With r2SCAN molecular dynamics, we obtain for the recoil ejection of TiF from the surface of fluorinated anatase TiO2(001), with 4.7 terminal F per nm² (one trajectory at 0 K in a 1.28 nm² cell, TiF recoiling as a unit along the outward normal with 15.42 eV, with 4 Ti-O bonds to the surface and Ti 1.45 Å under the highest atom, departing fragment: kicked atoms with clinging ligands, less any broken away) a magnetic moment within the departing fragment's atomic spheres at 94.18 fs of 0.36 μ_B, a magnetic moment within the departing fragment's atomic spheres at 111.55 fs of 0.38 μ_B and a magnetic moment within the departing fragment's atomic spheres at 131.7 fs of 0.68 μ_B.
With r2SCAN molecular dynamics, we obtain for the recoil ejection of HfCl from the surface of rearranged form of bare monoclinic HfO2(001), then modified (added HCl: 2.8 per nm²) (one trajectory at 0 K in a 1.06 nm² cell, HfCl recoiling as a unit along the outward normal with 17.85 eV, with 5 Hf-O bonds to the surface and Hf 2.05 Å under the highest atom, departing fragment: kicked atoms with clinging ligands, less any broken away) a magnetic moment within the departing fragment's atomic spheres at 122.8 fs of 0.00 μ_B, a magnetic moment within the departing fragment's atomic spheres at 157.3 fs of 0.00 μ_B, a magnetic moment within the departing fragment's atomic spheres at 196.3 fs of 0.00 μ_B, a magnetic moment within the departing fragment's atomic spheres at 236.8 fs of 0.00 μ_B and a magnetic moment within the departing fragment's atomic spheres at 282.94 fs of 0.00 μ_B.
With r2SCAN molecular dynamics, we obtain for the recoil ejection of WH from the surface of (110)-oriented tungsten with 7.1 × 10¹⁴ hydrogen atoms/cm² added to its bare surface (single trajectory, E_recoil = 11.43 eV, whole-group kick of WH (shared ligands counted) outward along the normal, 10 W-W + 2 W-H + 2 H-W anchoring bonds, W depth 1.07 Å below the highest atom, 0.85 nm² cell at 0 K, departing fragment = kicked atoms + attached ligands − anything broken off) a magnetic moment within the departing fragment's atomic spheres at 167.08 fs of 4.38 μ_B, a magnetic moment within the departing fragment's atomic spheres at 215.22 fs of 4.51 μ_B and a magnetic moment within the departing fragment's atomic spheres at 267.94 fs of 4.54 μ_B.
With r2SCAN molecular dynamics, we obtain for the recoil ejection of SiCl(OH) from the surface of α-quartz SiO2(0001) originally carrying 9.7 geminal silanols per square nanometre, with Cl in place of OH at 0.7 per square nanometre (one trajectory at 0 K in a 1.44 nm² cell, SiCl(OH) recoiling as a unit along the outward normal with 21.83 eV, with 2 Si-O bonds to the surface and Si 1.60 Å under the highest atom, departing fragment: kicked atoms with clinging ligands, less any broken away) a magnetic moment within the departing fragment's atomic spheres at 91.42 fs of 0.26 μ_B.